DFT results

We ran r2SCAN on the W/H/W sandwich with bcc (110) leads and an H coverage of 7 atoms/nm² (bottom-up layer sequence, 0° between close-packed rows) (remark: an idealized interface) and found that its net Bader charge per unit area of the H is -3.0 e/nm².